compound & case & theory & remark & O 1s core ionization energy (relative to the vacuum level of the surface with no adsorbate, calibrated using one experimental peak) [eV] & EB(O 1s) − EB(substrate O 1s) [eV] \\
\hline
dried amorphous SiO2, with strained, exposed Si and 1.4 free OH per nm² & surface O atom (bonded to Si, and to Ta of the adsorbate; 1.1 Å below the adsorbate-free surface's top heavy atom) beside reacted TaCl5 (inserted into a surface Si-O bond), coverage 0.69 per nm² & PBEsol ΔSCF on r2SCAN+rVV10 geometries & its lab check passed, but had no case like this; one small patch, and a learned potential made the glass; the surface is metastable, as it has a lower form; other products may be lower & 537.23 & -0.94 \\